Simulation summary

1. Ta2B [I4/mcm], neutral missing tantalum atom, Ta-rich: r2SCAN meta-GGA (remark: Another defect let the crystal relax to a form that is 9 meV per atom lower, so the crystal may be unstable, though in a metal so small a gain may come from the sampling of k-points) E_f 4.09 eV
2. CaGa2As2 [R-3m], substitutional nitrogen on the arsenic site, in the growth that favours it most: r2SCAN with HSE06 band edges (remark: further charges may be stable) defect formation energy with E_F halfway between the VBM and CBM 1.66 eV